Computed values

Y₂ZnIn, (110)-oriented film, with a thickness of about 10 Å | DFT-HSE06 | density of states N(E) averaged over approximately EF ± 0.2 eV 0.701 states/eV per atom
SrMgAgAl₂ (Imm2), (010) facet, t_film = 4.5 Å | AM05 | density of states N(E) averaged over approximately EF ± 0.2 eV 0.563 states/eV per atom
CoNiAs (F-43m), (110) surface, 7.6 Å film | DFT-HSE06 | density of states N(E) averaged over approximately EF ± 0.2 eV 0.502 states/eV per atom
Hf₂FeCu (Fm-3m), (110) facet, t_film = 6.7 Å | DFT-PBEsol | density of states N(E) averaged over approximately EF ± 0.2 eV 0.777 states/eV per atom | largest local magnetic moment (spin contribution) 0.000 μ_B
V₉Mo₂ (C2/m), (110) facet, t_film = 7.9 Å | DFT-r2SCAN | density of states N(E) averaged over approximately EF ± 0.2 eV 1.224 states/eV per atom
WPt₂Ge₃ (Pmc2₁), (010) facet, t_film = 9.3 Å | DFT (LDA) | density of states N(E) averaged over approximately EF ± 0.2 eV 0.692 states/eV per atom
AuAg (P-3m1), (10-11) facet, t_film = 9.6 Å | DFT-HSE06 | density of states N(E) averaged over approximately EF ± 0.2 eV 0.270 states/eV per atom
TaPd₃ (Pmmn) | DFT-HSE06 | density of states N(E) averaged over approximately EF ± 0.2 eV 0.374 states/eV per atom
Ag₅Al₂ (I4/mmm), (110) facet, t_film = 6.5 Å | DFT-HSE06 (remark: doubtful) | density of states N(E) averaged over approximately EF ± 0.2 eV 0.234 states/eV per atom
CaMgCu (Pbcm), (100) facet, t_film = 5.7 Å | vdW-DF2 | density of states N(E) averaged over approximately EF ± 0.2 eV 0.701 states/eV per atom
Mg₂Zr₂Zn, (001)-oriented film, thickness ≈ 10 Å, indices referred to the ordered cell, Hg substituted for the outermost Mg | optB88-vdW | density of states N(E) averaged over approximately EF ± 0.2 eV 0.717 states/eV per atom
GaSnBi, (110)-oriented film, thickness of about 12 Å, with substitution of the outermost Ga by Al | vdW-DF (remark: doubtful) | density of states N(E) averaged over approximately EF ± 0.2 eV 0.467 states/eV per atom
CaIn2Ir4Sn4, (001) film, about 14 Å thick (on the ordered crystal's own axes), with Si for the outermost Sn | HSE12 | density of states N(E) averaged over approximately EF ± 0.2 eV 0.247 states/eV per atom
HfVO4 (P2/c), (010) surface, 10.2 Å film | DFT-PBEsol | density of states N(E) averaged over approximately EF ± 0.2 eV 0.473 states/eV per atom | electron spin polarization in an energy window around EF 99.91 % | largest local magnetic moment (spin contribution) 0.917 μ_B
RhCo, (110) film, about 9 Å thick ({100} on the underlying cubic axes), with Al for the outermost Co | DFT-HSE06 | density of states N(E) averaged over approximately EF ± 0.2 eV 0.406 states/eV per atom | electron spin polarization in an energy window around EF -38.20 % | largest local magnetic moment (spin contribution) 2.361 μ_B
La₂SeSTe₄ (Amm2), 2D sheet, 1L | DFT-r2SCAN | density of states N(E) averaged over approximately EF ± 0.2 eV 0.161 states/eV per atom
HfTaGe (I4/mmm), (001) surface, 14.6 Å film | DFT-r2SCAN | density of states N(E) averaged over approximately EF ± 0.2 eV 0.470 states/eV per atom
Nb2W2Mo (Fmm2), (110) surface, 6.5 Å film | r2SCAN+SOC | density of states N(E) averaged over approximately EF ± 0.2 eV 0.973 states/eV per atom
Au₂InSn (R3m), (11-20) facet, t_film = 7.9 Å | HISS | density of states N(E) averaged over approximately EF ± 0.2 eV 0.299 states/eV per atom
Ru₃Ir₂Ni (P3m1), (11-20) facet, t_film = 8.1 Å | r2SCAN+rVV10 | density of states N(E) averaged over approximately EF ± 0.2 eV 1.367 states/eV per atom
Pd₂Zn₅, (100)-oriented film, thickness of about 13 Å, with substitution of the outermost Zn by Mg | DFT-r2SCAN | density of states N(E) averaged over approximately EF ± 0.2 eV 0.345 states/eV per atom
RuRh₃, (100)-oriented film, thickness of about 8 Å, with substitution of the outermost Ru by Os | DFT-PBEsol | density of states N(E) averaged over approximately EF ± 0.2 eV 1.579 states/eV per atom
Ti₄InSiC₂ (P-6m2), (11-20) facet, t_film = 7.7 Å | DFT-PBEsol | density of states N(E) averaged over approximately EF ± 0.2 eV 0.593 states/eV per atom
PtNiZn3 (C2/c), (001) surface, 4.3 Å film | SG4 (remark: doubtful) | density of states N(E) averaged over approximately EF ± 0.2 eV 0.498 states/eV per atom